First-principles data

| Formula | Space group | Theory | ΔEf [eV atom⁻¹] |
|---|---|---|---|
| Ti6GaSb | Pm-3 | DFT (r2SCAN) | -0.38 |
| TlAgMg2S4 | I-42m | DFT (r2SCAN) | -0.93 |
| Sc12RuIn3 | P4/mmm | DFT (r2SCAN) | -0.30 |
| Ca2LaGa6 | P6/mmm | DFT (r2SCAN) | -0.66 |
| NaRhSe2 | P-3m1 | DFT (r2SCAN) | -0.85 |
| Tb4Ni10Ga21 | C2/m | DFT (r2SCAN) | -0.54 |
| CsPu2Br5 | Immm | r2SCAN+rVV10 | -1.89 |
| C12H21NO | P2_1 | r2SCAN+rVV10 | -0.16 |
| CaNbAl11 | C2/m | DFT (r2SCAN) | -0.16 |
| Rb2YScSe4 | P2/m | r2SCAN+rVV10 | -1.95 |
| GdPt2Si2 | P4/nmm | DFT (r2SCAN) | -1.15 |
| VOs | Pm-3m | DFT (r2SCAN) | -0.32 |
| Na3IBr6 | P2_1/c | r2SCAN+rVV10 | -1.03 |
| Ca2Te3O8 | P-1 | DFT (r2SCAN) | -1.89 |
| Y3MgCu2AgIn2 | Amm2 | DFT (r2SCAN) | -0.40 |
| SrCa7Mn6Ti2O24 | Amm2 | r2SCAN+U | -2.76 |